Calculated properties

DFT (PBEsol) predicts that spinel MnRh2O4 (ε_biax = +2.4% in the (001) plane, all other strains zero) has a maximum local spin moment of 4.243 Bohr magnetons and an average in-plane stress (tensile positive) of 8.920 GPa. DFT (PBE) predicts that TmCo4C (space group P6/mmm) has an a-axis lattice constant of 4.965 angstrom and a c-axis lattice parameter of 6.666 angstrom.